With r2SCAN, we obtain for an O atom (bonded to 1 In and 3 Zn; 2.15 Å from the defect) at an O vacancy (charge +2; the missing O was bonded to 1 In and 3 Zn; nearest metals In at 2.1 Å, Zn at 2.3 Å, Zn at 2.7 Å, Zn at 3.1 Å and Zn at 3.2 Å) in amorphous indium zinc oxide with an atomic In:Zn ratio of 1:3 (remark: not checked against measurements; a learned potential made the glass; without the cell's charged background, about 0.2 eV higher per unit of positive charge; with the core hole its sign may differ) an initial-state O 1s binding energy relative to the average for oxygen in the defect-free film of 0.57 eV and an initial-state O 1s core-level binding energy shift relative to the same atom in the defect-free structure of 0.63 eV.
Calculations on an unsupported (110) nanosheet comprising 8 cationic layers of orthorhombic Pca21-Hf₀.₅Zr₀.₅O₂ (polarized along c, alternating planes of hafnium and zirconium, 1 oxygen per 37 Å² of each face exchanged one-to-one for NH) with one-shot HSE06 on r2SCAN+rVV10 orbitals and geometries (remark: this method missed its lab check; sensitive to the arrangement of H; the k-mesh can miss a band edge) yield an ionisation energy I from bulk E_v (mean of top and bottom faces) of 6.79 eV.